Computed values

- Si0.5Ge0.5(100)-(2×1), with one H on each dimer atom, then modified (added HF: 2.4 per nm²), recoil ejection of GeH2 from the surface, kick along the outward normal to the group GeH2 as a whole, which has 1 Ge-Si and 1 Ge-Ge bonds to the surface and whose Ge lies 2.98 Å below the highest atom, 1.22 nm² cell at 0 K, one trajectory after a recoil of 5.64 eV: r2SCAN molecular dynamics GeH2 displacement along the outward normal at t = 14.8 fs 0.55 angstrom, GeH2 displacement along the outward normal at t = 29.8 fs 1.03 angstrom, GeH2 displacement along the outward normal at t = 49.3 fs 1.51 angstrom, GeH2 displacement along the outward normal at t = 80.8 fs 2 angstrom, GeH2 displacement along the outward normal at t = 137.8 fs 2.51 angstrom, GeH2 displacement along the outward normal at t = 223.3 fs 3 angstrom